Relaxed structures from a DFT study of P on Ga's site at the Ga core of the 90° Shockley partial in GaAs (F-43m)

They can include metastable forms and reference structures, such as a clean host or a free molecule. Learned potentials proposed many of the starting structures, and made any amorphous part.

The defect in the dipole's cell (As288Ga287P, charge +2), relaxed in r2SCAN:
576
Lattice="19.6274 -19.6999 0.0151 21.968 19.6999 -0.0305 0 0 16.0337" pbc="T T T"
Ga 22.696 -15.977 0.03
As 15.674 -13.528 0.012
As 22.615 -13.528 0.009
Ga 17.993 -12.704 0.015
As 10.98 -10.252 0.025
As 17.967 -10.245 0.01
Ga 20.285 -9.428 0.009
As 20.325 -6.972 0.008
As 27.203 -6.995 -0.002
Ga 22.644 -6.155 0.003
Ga 29.507 -6.204 0.018
Ga 8.592 -6.123 0.017
Ga 15.707 -6.14 0.001
As 8.503 -3.651 0.019
As 22.767 -3.695 0.001
As 29.563 -3.747 0.012
Ga 3.814 -2.864 0.02
Ga 18.198 -2.866 0
Ga 25.086 -2.865 -0.007
As 18.531 -0.423 -0.001
Ga 1.119 0.424 0.005
As 35.44 2.828 0.004
As 7.627 2.903 0.016
As 21.143 2.87 -0.004
As 14.36 2.995 -0.003
Ga 23.475 3.708 -0.007
Ga 37.749 3.715 -0.011
Ga 16.647 3.753 0
As 30.6 6.106 0.031
As 16.712 6.186 0.006
As 23.583 6.163 -0.002
Ga 19.008 6.992 -0.002
Ga 25.913 6.975 0.002
Ga 32.936 6.957 0.001
As 12.136 9.412 -0.013
As 19.026 9.438 0.002
As 25.948 9.439 -0.001
Ga 14.434 10.205 0.027
Ga 21.324 10.266 -0.006
Ga 28.272 10.257 0.01
As 21.285 12.722 -0.01
As 28.246 12.727 -0.003
Ga 16.69 13.462 -0.01
Ga 23.587 13.546 -0.012
As 23.479 16.004 -0.024
Ga 18.848 16.799 -0.02
As 3.489 -0.406 0.053
Ga 7.912 0.448 0.057
Ga 30.584 3.619 0.085
As 14.406 12.643 0.068
Ga 31.873 -3.019 0.216
Ga 13.898 0.612 0.265
As 32.429 -0.628 0.726
Ga 11.655 0.621 1.298
As 34.723 -0.619 1.741
Ga 12.178 -6.055 1.944
As 12.245 -3.568 1.856
As 28.79 -0.477 1.948
Ga 24.328 0.425 1.932
As 10.971 2.931 1.902
As 16.977 -16.814 2.011
Ga 19.276 -15.979 2.019
As 19.166 -13.529 2.013
As 26.044 -13.499 1.996
Ga 14.467 -12.741 2.018
Ga 21.467 -12.705 2.015
As 14.465 -10.259 2.011
As 21.437 -10.254 2.008
As 28.307 -10.254 1.99
Ga 30.619 -9.507 2.003
Ga 9.813 -9.388 2.03
Ga 16.799 -9.43 2.016
Ga 23.742 -9.438 2.005
As 30.608 -7.082 2.008
As 16.841 -6.962 2.02
As 23.772 -6.987 2.004
As 9.826 -6.89 2.018
Ga 26.076 -6.177 2
Ga 19.179 -6.15 2.013
As 5.022 -3.672 2.03
As 19.308 -3.69 2.017
As 26.168 -3.721 1.997
Ga 35.107 -3.038 2.008
Ga 21.648 -2.861 2.003
Ga 28.471 -2.935 2.012
Ga 14.694 -2.808 1.978
As 21.972 -0.412 1.984
Ga 17.505 0.415 2.031
Ga 39.28 0.435 1.965
As 4.223 2.878 2.005
As 17.718 2.87 2.004
As 24.637 2.872 1.987
Ga 34.15 3.575 2.009
Ga 20.024 3.7 2.003
Ga 27.009 3.669 1.997
Ga 6.467 3.769 1.994
Ga 13.216 3.827 1.973
As 27.087 6.139 2
As 34.098 6.077 1.997
As 13.274 6.241 2.004
As 20.13 6.154 2.002
Ga 29.434 6.943 2.041
Ga 8.701 7.02 1.954
Ga 15.581 6.988 2.011
Ga 22.438 6.987 2.002
As 15.585 9.421 2.026
As 22.473 9.446 2.001
As 29.461 9.433 2.015
Ga 17.876 10.242 2.008
Ga 24.786 10.269 2.002
As 17.835 12.689 2.006
As 24.76 12.732 1.996
Ga 20.12 13.525 1.996
Ga 27.076 13.564 2.005
As 20.009 15.979 1.982
Ga 22.288 16.819 1.98
As 21.977 19.278 1.974
Ga 32.893 -6.304 2.115
Ga 7.337 -2.798 2.07
As 15.212 -0.399 2.058
Ga 4.641 0.436 2.067
As 31.706 2.772 2.138
As 32.856 -3.874 2.24
As 7.02 -0.34 2.187
Ga 31.033 0.396 2.455
As 11.751 -0.364 3.623
Ga 11.185 -2.751 3.912
As 38.085 -0.427 3.91
Ga 27.645 0.403 3.903
Ga 35.695 0.417 3.877
Ga 9.853 3.809 3.929
As 9.849 6.235 3.942
As 20.43 -16.821 4.02
Ga 22.714 -15.983 4.026
As 15.673 -13.54 4.016
As 22.613 -13.537 4.017
Ga 17.994 -12.713 4.015
Ga 24.901 -12.714 4.014
As 10.978 -10.256 4.028
As 17.97 -10.255 4.014
As 24.866 -10.274 4.011
Ga 27.16 -9.474 3.999
Ga 13.302 -9.386 4.006
Ga 20.288 -9.435 4.013
As 20.328 -6.98 4.011
As 27.16 -7.044 4.005
As 13.323 -6.895 3.984
Ga 29.469 -6.335 4.011
Ga 22.645 -6.161 4.009
Ga 15.682 -6.108 4.02
Ga 8.668 -6.003 4.03
As 29.461 -3.921 4.001
As 36.241 -3.768 4.031
As 22.763 -3.704 4.004
As 15.78 -3.642 4.029
As 8.695 -3.49 4.035
Ga 3.78 -2.879 4.021
Ga 25.077 -2.879 3.999
Ga 18.165 -2.847 4.017
As 3.446 -0.422 4.018
As 25.345 -0.425 3.974
Ga 1.126 0.427 3.995
Ga 14.054 0.401 4.041
Ga 20.875 0.421 4.022
As 28.148 2.828 4.025
As 14.289 2.871 3.955
As 21.156 2.871 4.002
As 35.413 2.859 3.995
As 7.571 2.995 3.998
Ga 16.587 3.687 4.001
Ga 23.488 3.703 3.995
Ga 37.747 3.703 3.978
As 16.685 6.14 4.012
As 23.596 6.164 4
Ga 32.936 6.948 4.009
Ga 12.141 7.021 4.005
Ga 18.986 6.962 4.006
Ga 25.926 6.986 4.002
As 12.132 9.445 4.01
As 19.014 9.414 4.007
As 25.969 9.458 4.001
Ga 14.443 10.195 4.038
Ga 21.311 10.25 4.005
Ga 28.298 10.298 4.011
As 21.273 12.706 4
As 28.305 12.785 4.001
Ga 16.692 13.482 4.018
Ga 23.572 13.53 3.998
As 23.455 15.986 3.987
Ga 18.855 16.82 3.98
As 18.524 -0.405 4.074
Ga 30.567 3.612 4.133
As 30.594 6.1 4.073
As 14.426 12.623 4.079
Ga 31.67 -3.046 4.243
Ga 8.065 0.609 4.303
As 31.152 -0.641 4.771
Ga 10.31 0.604 5.316
As 28.85 -0.626 5.762
As 34.777 -0.481 5.923
Ga 39.248 0.424 5.929
As 10.945 2.922 5.901
As 16.952 -16.822 6.016
Ga 19.258 -15.989 6.018
As 19.156 -13.536 6.023
As 26.046 -13.502 6.029
Ga 14.503 -12.698 6.018
Ga 21.46 -12.713 6.02
As 21.429 -10.262 6.02
As 28.31 -10.257 6.001
As 14.482 -10.23 6.006
Ga 23.734 -9.452 6.018
Ga 30.613 -9.481 6.029
Ga 9.813 -9.391 6.032
Ga 16.814 -9.42 6.015
As 30.606 -7.054 6.038
As 16.854 -6.961 6.01
As 23.758 -7.002 6.018
As 9.826 -6.894 6.032
Ga 26.061 -6.206 6.013
Ga 12.174 -6.053 6.007
Ga 19.188 -6.149 6.013
As 26.128 -3.761 6.012
As 4.999 -3.702 6.015
As 19.318 -3.694 6.009
As 12.231 -3.563 6.001
Ga 28.427 -3.031 5.986
Ga 21.656 -2.866 6.009
Ga 35.081 -2.945 6.017
Ga 7.3 -2.815 6.019
As 21.984 -0.418 6.02
Ga 24.304 0.437 5.999
As 4.225 2.885 6.015
As 17.699 2.866 6.01
As 24.619 2.882 6.009
Ga 13.239 3.719 5.966
Ga 20.018 3.688 6.004
Ga 26.975 3.698 6.002
Ga 34.23 3.692 6.037
Ga 6.484 3.765 6.013
As 20.125 6.147 6.009
As 13.262 6.164 5.99
As 27.076 6.16 6.014
As 34.151 6.155 6.01
Ga 8.708 7.01 5.958
Ga 15.561 6.961 6.017
Ga 22.437 6.976 6.004
Ga 29.418 6.972 6.05
As 15.578 9.401 6.039
As 22.47 9.434 6.007
As 29.455 9.452 6.024
Ga 17.873 10.221 6.012
Ga 24.784 10.255 6.005
As 17.842 12.667 6.01
As 24.751 12.715 6
Ga 20.119 13.529 6.003
Ga 27.064 13.541 5.997
As 20.008 15.988 5.99
Ga 22.288 16.826 5.99
As 21.979 19.287 5.965
Ga 32.902 -6.292 6.092
Ga 14.645 -2.782 6.054
As 6.742 -0.404 6.136
Ga 4.466 0.428 6.053
Ga 17.33 0.423 6.069
As 32.869 -3.859 6.172
As 14.932 -0.333 6.188
As 31.906 2.824 6.151
Ga 32.55 0.442 6.458
As 10.208 -0.394 7.626
Ga 10.828 -2.785 7.913
As 25.506 -0.423 7.939
Ga 27.899 0.416 7.897
Ga 35.926 0.392 7.879
Ga 9.883 3.795 7.91
As 20.416 -16.82 8.027
Ga 22.695 -15.978 8.01
As 15.674 -13.528 8.027
As 22.615 -13.53 8.026
Ga 17.992 -12.703 8.027
Ga 24.906 -12.7 8.028
As 10.98 -10.251 8.037
As 24.883 -10.254 8.027
As 17.966 -10.245 8.025
Ga 13.312 -9.415 8.015
Ga 20.284 -9.427 8.022
Ga 27.182 -9.442 8.006
As 20.324 -6.971 8.023
As 27.203 -6.996 8.018
As 13.355 -6.939 7.99
Ga 22.643 -6.154 8.02
Ga 29.507 -6.206 8.036
Ga 8.594 -6.118 8.04
Ga 15.705 -6.139 8.017
As 36.229 -3.796 8.004
As 15.835 -3.683 8.009
As 22.766 -3.694 8.018
As 29.563 -3.748 8.029
As 8.509 -3.648 8.039
Ga 3.811 -2.867 8.027
Ga 18.195 -2.866 8.018
Ga 25.086 -2.865 8.01
As 18.523 -0.421 8.023
As 38.222 -0.437 7.962
Ga 1.094 0.425 8.042
Ga 20.85 0.422 8.004
As 35.44 2.827 8.02
As 7.644 2.888 7.989
As 21.142 2.87 8.013
As 28.184 2.856 7.983
As 14.366 3 8.002
Ga 23.474 3.707 8.011
Ga 37.748 3.715 8.004
Ga 16.652 3.754 8.015
As 30.6 6.106 8.047
As 9.846 6.218 7.956
As 16.714 6.186 8.022
As 23.583 6.163 8.015
Ga 12.148 6.988 7.988
Ga 19.009 6.992 8.015
Ga 25.912 6.975 8.02
Ga 32.936 6.958 8.016
As 12.137 9.413 8.003
As 19.026 9.438 8.02
As 25.948 9.438 8.016
Ga 14.435 10.206 8.042
Ga 21.323 10.265 8.011
Ga 28.272 10.258 8.029
As 21.283 12.721 8.008
As 28.248 12.728 8.011
Ga 16.69 13.463 8.007
Ga 23.585 13.544 8.005
As 23.476 16.002 7.997
Ga 18.848 16.799 7.996
As 3.451 -0.413 8.093
Ga 7.953 0.431 8.087
Ga 30.584 3.619 8.102
As 14.406 12.643 8.085
Ga 31.874 -3.02 8.232
Ga 13.914 0.618 8.277
As 32.43 -0.629 8.74
Ga 11.658 0.628 9.273
As 34.723 -0.62 9.757
As 12.25 -3.569 9.867
Ga 24.328 0.426 9.949
As 10.987 2.936 9.884
Ga 6.466 3.71 9.945
As 16.972 -16.813 10.028
Ga 19.27 -15.974 10.031
As 19.16 -13.525 10.029
As 26.056 -13.544 10.029
Ga 14.466 -12.742 10.033
Ga 21.46 -12.7 10.023
As 14.465 -10.259 10.026
As 21.435 -10.251 10.023
As 28.305 -10.267 10.008
Ga 30.616 -9.515 10.018
Ga 9.818 -9.398 10.046
Ga 16.799 -9.43 10.031
Ga 23.74 -9.436 10.024
As 30.606 -7.088 10.026
As 16.842 -6.963 10.035
As 23.771 -6.985 10.023
As 9.835 -6.903 10.03
Ga 19.179 -6.15 10.029
Ga 26.075 -6.177 10.018
Ga 12.185 -6.057 9.964
As 19.309 -3.691 10.033
As 26.168 -3.721 10.015
As 5.035 -3.646 10.047
Ga 35.105 -3.04 10.024
Ga 21.647 -2.859 10.019
Ga 28.472 -2.935 10.029
Ga 14.697 -2.816 9.996
As 28.792 -0.478 9.964
As 21.972 -0.411 10.001
Ga 39.258 0.434 9.986
As 4.199 2.9 10.019
As 17.717 2.869 10.021
As 24.637 2.872 10.004
Ga 34.15 3.575 10.025
Ga 20.024 3.7 10.021
Ga 27.009 3.669 10.014
Ga 13.231 3.833 9.977
As 27.088 6.139 10.018
As 34.098 6.076 10.011
As 13.275 6.244 10.015
As 20.131 6.155 10.02
Ga 8.705 7.006 9.956
Ga 15.583 6.988 10.026
Ga 22.44 6.989 10.019
As 15.584 9.421 10.042
As 22.477 9.45 10.018
As 29.463 9.432 10.032
Ga 17.875 10.241 10.025
Ga 24.792 10.275 10.018
As 17.833 12.687 10.024
As 24.768 12.742 10.013
Ga 20.118 13.523 10.013
Ga 27.088 13.574 10.017
As 20.004 15.977 10.001
Ga 22.281 16.817 9.997
As 21.946 19.273 9.998
Ga 32.891 -6.307 10.132
Ga 7.377 -2.831 10.117
As 15.194 -0.402 10.088
Ga 17.495 0.414 10.059
Ga 4.559 0.472 10.104
Ga 29.435 6.942 10.058
As 31.706 2.772 10.154
As 32.854 -3.876 10.257
As 6.999 -0.313 10.275
Ga 31.035 0.396 10.47
As 11.692 -0.365 11.62
Ga 11.208 -2.77 11.931
As 38.07 -0.43 11.931
Ga 27.647 0.403 11.919
Ga 35.685 0.415 11.895
Ga 9.897 3.778 11.905
As 20.422 -16.814 12.035
Ga 22.695 -15.956 12.039
As 15.67 -13.539 12.032
As 22.603 -13.52 12.032
Ga 17.99 -12.712 12.032
Ga 24.899 -12.723 12.025
As 10.981 -10.263 12.044
As 17.968 -10.255 12.031
As 24.867 -10.281 12.025
Ga 27.16 -9.479 12.014
Ga 13.304 -9.392 12.023
Ga 20.285 -9.435 12.029
As 20.328 -6.981 12.027
As 27.159 -7.048 12.022
As 13.329 -6.901 12.001
Ga 29.469 -6.337 12.028
Ga 22.642 -6.156 12.024
Ga 15.687 -6.112 12.038
Ga 8.678 -6.048 12.046
As 29.461 -3.923 12.018
As 36.235 -3.773 12.048
As 22.763 -3.701 12.02
As 15.785 -3.646 12.047
Ga 3.78 -2.88 12.038
Ga 25.077 -2.878 12.015
Ga 18.169 -2.85 12.035
As 3.402 -0.427 12.035
As 25.347 -0.425 11.989
Ga 1.086 0.434 12.012
Ga 20.876 0.421 12.039
As 28.148 2.827 12.041
As 7.581 2.94 12.037
As 14.284 2.871 11.968
As 21.156 2.872 12.021
As 35.41 2.858 12.013
Ga 16.59 3.686 12.02
Ga 23.489 3.704 12.013
Ga 37.744 3.703 11.995
As 16.683 6.139 12.029
As 9.83 6.207 11.956
As 23.597 6.166 12.017
Ga 32.938 6.942 12.026
Ga 12.134 7 12.017
Ga 18.986 6.962 12.023
Ga 25.927 6.987 12.019
As 12.122 9.428 12.027
As 19.014 9.413 12.024
As 25.97 9.459 12.018
Ga 21.312 10.251 12.022
Ga 28.299 10.294 12.028
As 21.274 12.707 12.017
As 28.306 12.785 12.017
Ga 16.687 13.476 12.035
Ga 23.574 13.532 12.014
As 23.455 15.987 12.004
Ga 18.848 16.817 11.997
As 8.734 -3.526 12.05
As 18.524 -0.407 12.094
Ga 14.027 0.408 12.064
Ga 30.568 3.61 12.15
As 30.595 6.097 12.09
Ga 14.436 10.185 12.054
As 14.42 12.614 12.096
Ga 31.669 -3.047 12.26
P 8.01 0.631 12.271
As 31.153 -0.642 12.788
Ga 10.481 0.612 13.448
As 28.851 -0.626 13.779
As 34.775 -0.482 13.944
Ga 39.236 0.423 13.947
As 10.922 2.957 13.932
As 16.95 -16.821 14.033
Ga 19.256 -15.986 14.04
As 19.151 -13.534 14.041
As 26.05 -13.521 14.031
Ga 14.503 -12.7 14.037
Ga 21.453 -12.709 14.044
As 21.427 -10.259 14.037
As 28.309 -10.266 14.016
As 14.483 -10.233 14.025
Ga 30.611 -9.487 14.047
Ga 16.814 -9.422 14.034
Ga 23.731 -9.447 14.028
As 16.856 -6.963 14.028
As 23.757 -6.999 14.03
Ga 19.19 -6.151 14.031
Ga 26.061 -6.206 14.028
Ga 12.181 -6.066 14.024
As 26.128 -3.76 14.028
As 5.016 -3.67 14.032
As 19.321 -3.697 14.026
As 12.242 -3.572 14.019
Ga 28.427 -3.031 14.003
Ga 21.657 -2.866 14.026
Ga 35.078 -2.946 14.035
Ga 7.347 -2.842 13.996
As 21.989 -0.419 14.034
As 6.772 -0.342 14.014
Ga 24.308 0.437 14.014
Ga 4.434 0.474 14.025
As 4.2 2.913 14.029
As 17.698 2.866 14.029
As 24.621 2.882 14.025
Ga 13.26 3.715 13.988
Ga 20.019 3.69 14.022
Ga 26.976 3.697 14.018
As 20.127 6.149 14.026
As 13.252 6.159 14.011
As 27.077 6.159 14.031
As 34.151 6.154 14.029
Ga 8.71 7 13.982
Ga 15.559 6.956 14.034
Ga 22.44 6.98 14.022
As 22.475 9.44 14.024
As 29.456 9.449 14.04
Ga 17.87 10.218 14.028
Ga 24.791 10.264 14.023
As 17.84 12.664 14.027
As 24.762 12.73 14.016
Ga 20.117 13.527 14.019
Ga 27.08 13.555 14.018
As 20.005 15.986 14.005
Ga 22.285 16.826 14.007
As 21.965 19.286 13.985
Ga 9.818 -9.404 14.05
As 30.604 -7.059 14.055
As 9.833 -6.909 14.053
Ga 32.9 -6.295 14.109
Ga 14.657 -2.783 14.072
Ga 17.327 0.423 14.085
Ga 6.467 3.742 14.093
Ga 34.23 3.691 14.055
Ga 29.419 6.969 14.066
As 15.574 9.397 14.055
As 32.867 -3.861 14.19
As 14.922 -0.331 14.204
As 31.905 2.823 14.169
Ga 32.548 0.441 14.478
As 10.169 -0.414 15.667
Ga 10.83 -2.82 15.926
Ga 27.9 0.416 15.914
Ga 35.925 0.392 15.899
As 20.419 -16.822 16.043
Ga 24.902 -12.691 16.035
As 24.882 -10.248 16.029
Ga 13.313 -9.417 16.033
Ga 27.183 -9.441 16.022
As 13.357 -6.943 16.01
As 36.229 -3.796 16.021
As 15.836 -3.684 16.029
As 25.507 -0.423 15.955
As 38.222 -0.437 15.984
Ga 20.856 0.422 16.016
As 28.184 2.856 16
Ga 9.868 3.8 15.975
As 9.843 6.221 15.984
Ga 12.147 6.986 16.016
